r2SCAN predicts that Mo (under biaxial strain of -1.6% in the (110) plane) has an intrinsic resistivity at 300 K of 5 μΩ cm. In experiments on unstrained Mo (bcc, Im-3m), the resistivity is 5 μΩ cm (298 K). PBEsol gives Nb2PtNi (I4/mmm) an intrinsic resistivity at 300 K of 12 μΩ cm. r2SCAN gives TaNbMoNi (F-43m) an intrinsic resistivity at 300 K of 38 μΩ cm. PBEsol gives H-phase Ti2AlC an intrinsic resistivity at 300 K of 11 μΩ cm. In experiments on it, the resistivity is 36 μΩ cm (211 MAX phase, 300 K).